DFT results

- beta-Si3N4, B_Si-Si_N: hybrid DFT (HSE06) (remark: B_Si–Si_N can rearrange into a lower defect) (2+/1+) defect level above the top of the valence band 1.52 eV, (2+/1+) defect level below the bottom of the conduction band 4.26 eV